Simulation summary

Formula & Symmetry & Theory & Formation energy [eV per atom] & expt. \\
\hline
RbPd3Bi4 & P-3m1 & r2SCAN meta-GGA & -0.3 & - \\
CsSrAuHg3 intermetallic & P3m1 & GGA-PBEsol & -0.4 & - \\
zirconium monochloride & R-3m & vdW-DF3-opt2 & -1.5 & formation enthalpy -63 kcal/mol (single crystal, 298.15 K) \\
La2Hf3O9 & Pmma & r2SCAN meta-GGA & -3.8 & - \\
cesium copper hafnium selenide Cs2Cu2HfSe4 & C222 & r2SCAN+rVV10 & -1.2 & - \\
BeB2O4 & R-3 & r2SCAN meta-GGA & -2.7 & - \\
NaTh2ScBi4 intermetallic & R-3m & r2SCAN meta-GGA & -0.7 & - \\
lanthanum rhodium germanide LaRh2Ge2 & I4/mmm & r2SCAN meta-GGA & -1.0 & - \\
CuSH & R3m & r2SCAN+rVV10 & -0.1 & - \\
holmium scandium boride HoScB4 & Immm & r2SCAN meta-GGA & -0.8 & - \\
Al(SH)S & Pm & r2SCAN+D4 & -0.8 & - \\
zirconium sulfate & P-3m1 & GGA-PBEsol & -2.0 & Zr(SO4)2 (Pnma): formation enthalpy -2217.1 kJ/mol (298 K) \\
TlNbSeBr4 & C2 & r2SCAN meta-GGA & -1.0 & - \\
Zn2GeO4 & I-42d & r2SCAN meta-GGA & -1.7 & - \\
thorium iridium arsenide ThIrAs & P63/mmc & GGA-PBE & -1.1 & - \\
magnesium metavanadate & C2 & r2SCAN+rVV10 & -2.6 & MgV2O6 (C2/m): formation enthalpy -526.19 kcal/mol (298 K) \\
ZnRe2O8 & P-3m1 & r2SCAN meta-GGA & -1.7 & - \\
BaSbO3 & P-1 & r2SCAN meta-GGA & -2.2 & - \\
barium iodide & Pmn21 & r2SCAN meta-GGA & -2.1 & BaI2 (Pnma): formation enthalpy -602 kJ/mol (298 K) \\
lead molybdenum sulfide & R-3 & r2SCAN meta-GGA & -0.8 & - \\
SrIrGe2 & Cmcm & r2SCAN meta-GGA & -0.7 & - \\
ZnGeTe5 & I-4 & r2SCAN+rVV10 & -0.2 & - \\
BaN2 & I4/mmm & r2SCAN+rVV10 & -0.8 & BaN2 (C2/c): formation enthalpy -41 kcal/mol (298 K) \\
LaSnH & Cmcm & r2SCAN meta-GGA & -0.8 & - \\